Calculated properties

Calculations on the etch step (*O)2SiF2 + Cl(g) → (*O)SiClF2 + *O• (Cl• breaking the Si-O back bond, from the Si side) on amorphous-phase SiO2, θ(F) = 4.1 nm⁻² (four-coordinate silicon site, initial bond distances 1.56 and 1.58 Å to fluorine, 1.60 and 1.61 Å to oxygen, 1.45 nm² cell) with HSE06-D3(BJ)//r²SCAN+rVV10 with a CCSD(T) cluster correction (remark: not checked against measurements; one patch of a glass that a learned potential made; one site of one small amorphous model; the surface is metastable, as it has a lower form; without the halogen atom's spin-orbit coupling) yield a pre-reaction adsorption energy, negative for a bound state of -0.17 eV and a reaction energy with the separated reactants as the zero of energy of 1.48 eV. With rev-vdW-DF2//r²SCAN+rVV10, we obtain for the reaction MoF6 → MoF5* + F* (dissociative adsorption) on bare HfO2(-111) in the monoclinic phase (lateral cell area of 1.31 nm²) (remark: not checked against measurements) an adsorption energy prior to reaction, negative for binding of -2.12 eV.